crystal, symmetry, functional, remark, energy of mixing from KSnF3 and KPbF3 in the P21/m structure [meV/atom]
K2SnPbF6, "Pm, no. 6", DFT-r2SCAN, doubtful: the cell and its end members may not have kept one structure, 1.068